Ti$_{2}$MnB$_{2}$ (space group P4/mbm)
functional: r²SCAN
lowest plasma frequency of any direction: 2.52 eV
highest plasma frequency of any direction: 4.48 eV
plasma frequency along a: 2.52 eV
plasma frequency along b: 2.52 eV
plasma frequency along c: 4.48 eV
root-mean-square Fermi velocity: 4.16 10⁵ m/s